| compound | space group | case | functional | remark | Bader atomic charge of lanthanum in the transition-state configuration [e] | magnetic moment of La at the transition state [μ_B] | transition-state relaxation volume [Å^3] | d_min(La-Co) at the TS [Å] | d_min(La-Si) at the TS [Å] |
|---|---|---|---|---|---|---|---|---|---|
| CoSi2 | Fm-3m | La migration by the vacancy mechanism, on Si's site, paired with a vacancy of Si | DFT (r2SCAN) | a structure wasn't relaxed in its final electronic state | 1.27 | 0 | 13.8 | 2.68 | 2.78 |